Calculated properties

| crystal | system | theory | remark | result |
|---|---|---|---|---|
| the gas-phase dissociation CF3CF2CHF2 → CHF2CFCF3 + F | parent molecule: 1,1,1,2,2,3,3-heptafluoropropane | PBE0-D3(BJ)//ωB97X-D3(BJ) | not checked against measurements | BDE(0 K) 4.78 eV |
| CH3N adsorbate on the Al/Ni-terminated NiAl(110) facet | - | r2SCAN+rVV10//rev-vdW-DF2 | the same calculation in rev-vdW-DF2 missed its lab check | ΔE_form with CH4, NH3 and H2 gases as the energy reference 0.63 eV |
| gas-phase dissociation PEt2⁻ → PEt⁻ + C2H5 | - | ωB97M-V//ωB97X-D3(BJ) | not checked against measurements | dissociation energy at 0 K 2.84 eV |
| gas-phase dissociative ionization e⁻ + ZnCl(NEtMe) → ZnCl⁺ + NEtMe + 2 e⁻ | - | CCSD(T)//ωB97X-D3(BJ) | not checked against measurements | 0 K thermochemical threshold energy 12.03 eV |
| amorphous phase of In-Ga-Zn-O with 1:3:6 cation stoichiometry | Zn atom (neighbours O at 1.99, 2.04 and 2.06 Å; H at 1.71 Å; nearest metal Ga at 3.13 Å; 1.71 Å from the defect) at an O vacancy holding one H (charge 0; as H on metal; the missing O was bonded to 4 Zn; nearest metals Zn at 2.0 Å, Zn at 2.0 Å, Zn at 2.0 Å, Zn at 2.2 Å and Zn at 3.2 Å) | HSE06 on r2SCAN geometries | not checked against measurements; a learned potential made the glass; it may ionize in a larger cell; the isotropic part lacks core polarization; this form is never the stable one in HSE06 | A_iso(⁶⁷Zn) -16.2 MHz; principal ⁶⁷Zn hyperfine coupling constant of smallest magnitude -13.8 MHz; principal ⁶⁷Zn hyperfine coupling constant of intermediate magnitude -16.4 MHz; ⁶⁷Zn hyperfine coupling A_zz (largest-magnitude principal value) -18.4 MHz |
| the gas-phase dissociative ionization e⁻ + TeHCl → TeCl + H⁺ + 2 e⁻ | - | ωB97M-V//ωB97X-D3(BJ) | not checked against measurements | 0 K thermochemical threshold energy 15.99 eV |
| Cu2O(100) with 5.6 bridging OH/nm² (model of native copper oxide) | Hf(NO3)4 adsorbed, A = 1.43 nm², P = 10 Pa | transition-state theory on r2SCAN+rVV10 | not checked against measurements | log10(equilibrium coverage) of the molecularly adsorbed species at 250 °C, as a fraction of sites and with reactions neglected 0.0 |
| bare a-InGaZnO4 surface | surface Ga atom (bonded to 3 O; 1.3 Å below the adsorbate-free surface's top heavy atom) beside reacted AlMe2Cl (split into CH3AlCl (on O) and CH3 (on O)), 0.86 nm⁻² coverage | r2SCAN ΔSCF on r2SCAN+rVV10 geometries | its lab check passed, but had no case like this; one small patch, and a learned potential made the glass; its calibration, in a metal, may not carry over; other products may be lower | Ga 2p3/2 core-level binding energy (CLBE, from the surface's pre-adsorption vacuum level, aligned to one measured peak) 1123.43 eV |
| gaseous Pd(PF3) | name: (trifluorophosphine)palladium | ωB97M-V//ωB97X-D3(BJ) | - | RMS radius of the orbital vacated by vertical ionization 1.4 Å |
| gas-phase ion-pair formation e⁻ + ZrCpCl2 → ZrCpCl⁺ + Cl⁻ + e⁻ | - | B2GP-PLYP-D3(BJ)//ωB97X-D3(BJ) | not checked against measurements | 0 K thermochemical threshold energy 7.97 eV |
| amorphous Si3N4 with surface densities of 4.3 NH2 and 4.3 NH per nm² | reaction N-H* + HfCp(NMe2)3 → N-Hf(C5H5)(NMe2)2* + HNMe2 (HfCp(NMe2)3 = (cyclopentadienyl)tris(dimethylamido)hafnium) at a full inhibitor layer of acetic acid (bound by AcOH + NH2* → C2H3O2* + NH3; 4.3 per nm²), less one molecule per cell,, A = 1.16 nm², P = 10 Pa | transition-state theory on r2SCAN+rVV10 | not checked against measurements; its edge-sharing tetrahedra may be unusually reactive; one patch of a glass that a learned potential made; the slab has a lower form; with estimated vibrations | log₁₀ of the net reaction rate per surface site (s⁻¹) at 150 °C, side reactions ignored -11.2; log₁₀ of the net reaction rate per surface site (s⁻¹) at 250 °C, side reactions ignored -10.0; log₁₀ of the net reaction rate per surface site (s⁻¹) at 350 °C, side reactions ignored -9.2 |
| amorphous SiO2 with one OH group to six Si (modelled as Si36O75H6) | reaction Si-O + HF → Si-F + H-O of one molecule with one Si-O bond, at one 1.62 Å bond picked for a low product, with the attacked Si bonded to 4 O, and the leaving O to 2 Si at an angle of 138° to the bond, at the transition state | r2SCAN+rVV10 | the glass is a bond-switching model | imaginary normal-mode frequency with the remainder of the glass matrix immobilized 384 1/cm; distance between the attacked Si and the leaving O 1.81 Å; d(Si–F) between the attacked atom and the F from the molecule 2.00 Å; separation between the incoming molecule's F and the transferred H 1.13 Å; distance between the leaving O and the transferred H 1.23 Å |